compound & space group & system & theory & remark & result \\
\hline
Zr2TiZn3 & P4/mmm & (101) surface, 6.1 Å film & DFT (LDA) & - & mean density of states in a window of roughly ±0.2 eV centred on E$_F$ 1.369 states/eV per atom \\
lanthanum iridium germanide LaIrGe & No. 198 & (0 0 1)-oriented surface, film thickness 12.9 Å & DFT (LDA) & - & mean density of states in a window of roughly ±0.2 eV centred on E$_F$ 0.559 states/eV per atom \\
Sc$_6$Zr$_3$SO$_2$ & No. 12 & - & DFT (LDA) & - & volume per atom 17.7 A^3/atom \\
Ti-W compound TiW$_8$ & No. 139 & - & DFT-PBEsol & - & mean density of states in a window of roughly ±0.2 eV centred on E$_F$ 0.355 states/eV per atom \\
MnAl3 & Fmmm & - & DFT-PBEsol & - & volume per atom 13.8 A^3/atom \\
VPd3 & P63/mmc & (0001) surface, 6.6 Å film & MVS & - & mean density of states in a window of roughly ±0.2 eV centred on E$_F$ 1.059 states/eV per atom; spin polarization near E$_F$ 67.52 %; max. atomic spin moment m$_s$ 2.084 μB \\
Cs2NpBr6 & Fm-3m & (111) surface, 19.0 Å film & PBEsol+U+D3(BJ) & - & total magnetic moment per atom 0.33 μB per atom \\
NaCrSi$_2$O$_6$ & No. 15 & neutral vacancy on the Na sublattice (VNa), 40-atom host supercell & DFT-PBEsol & - & net magnetic moment of the simulation cell (spin only) 11 μB; max. atomic spin moment m$_s$ 2.378 μB \\
K2SrBe2F8 & R-3m & B substituting for Be, 1 in 8 & DFT (r2SCAN) & - & lattice parameter along the a axis 5.416 Å; length of lattice vector c 20.67 Å; mean dopant-site bond length (CN = 4) 1.407 Å; relative change in volume per atom 2.985 % \\
DyIr2Si2 & I4/mmm & - & DFT (r2SCAN) & - & volume per atom 16.5 A^3/atom \\
ordered Ba$_{0.75}$Sr$_{0.25}$MgAg & No. 38 & - & DFT-PBEsol & - & formation enthalpy -0.19 eV/atom \\
cesium ytterbium cobalt sulfide CsYbCoS$_3$ & No. 63 & neutral Yb self-interstitial (Yb$_{\mathrm{i}}$), 36-atom supercell, referenced to the pure elements & SevenNet-l3i5 (machine-learned potential) & - & E$_f$ -3.08 eV \\
ordered InP$_{0.5}$As$_{0.5}$ & No. 123 & (1 1 0)-oriented surface, film thickness 13.9 Å & WC & - & mean density of states in a window of roughly ±0.2 eV centred on E$_F$ 0.661 states/eV per atom \\
TaWAu & P4/nmm & - & EAM (force field) & doubtful: it relaxed to a cell whose proportions differ from the given one's by over 8% & volume per atom 17.3 A^3/atom \\
rock salt tin selenide & No. 225 & (1 1 0)-oriented surface, film thickness 6.3 Å & DFT-PBEsol & - & average nearest-neighbor distance ⟨d$_{NN}$⟩ 2.891 Å; slab thickness between the outermost nuclei 3.983 Å; smallest interatomic separation 2.887 Å \\
Zr-Co-Au compound ZrCo$_4$Au & No. 216 & neutral vacancy on the Au sublattice (VAu), 24-atom host supercell & HSE12 & - & mean density of states in a window of roughly ±0.4 eV centred on E$_F$ 0.275 states/eV per atom; spin polarization near E$_F$ 3.72 %; max. atomic spin moment m$_s$ 2.079 μB \\
Sc-Co-Al-Sn compound Sc$_3$CoAl$_3$Sn$_2$ & No. 157 & Cd replacing Al (CdAl), site fraction 1/9 & DFT (r2SCAN) & - & lattice parameter along the a axis 6.995 Å; length of lattice vector c 4.079 Å; mean dopant-site bond length (CN = 10) 2.900 Å; relative change in volume per atom 1.206 % \\
Li5CuO4 & P-1 & (100) surface, 13.2 Å film & r2SCAN+D3(BJ) & - & VBM depth below vacuum 4.50 eV \\
Au-Ag-Zn compound Au$_2$AgZn & No. 123 & (1 1 0)-oriented surface, film thickness 8.5 Å & SCAN+rVV10 & - & work function Φ 4.77 eV \\
chalcopyrite silver aluminum selenide & - & Li replacing Al (LiAl), site fraction 1/8 & DFT (r2SCAN) & - & net magnetic moment of the simulation cell (spin only) 1.924 μB; max. atomic spin moment m$_s$ 0.128 μB \\
lanthanum scandium rhodium silicide LaScRhSi$_2$ & No. 119 & (1 0 0)-oriented surface, film thickness 4.2 Å & r2SCAN+SOC & - & E$_{surf}$ 1.35 J/m² \\
strontium scandium copper telluride SrScCuTe$_3$ & No. 11 & (0 1 0)-oriented surface, film thickness 4.2 Å & MS1 & - & VBM depth below vacuum 5.28 eV \\
Ir-Cu-Zn-Ga compound IrCuZnGa & - & (100)-cut slab, ca. 10 Å thick & DFT (r2SCAN) & - & mean density of states in a window of roughly ±0.2 eV centred on E$_F$ 0.315 states/eV per atom \\
Ni-Cu compound NiCu$_3$ & - & (001)-cut slab, approximately 13 Å in thickness, {10-10}-oriented in the parent hexagonal frame, iron in place of the outermost copper & HSEsol & - & mean density of states in a window of roughly ±0.2 eV centred on E$_F$ 0.285 states/eV per atom; spin polarization near E$_F$ -17.25 %; max. atomic spin moment m$_s$ 3.336 μB \\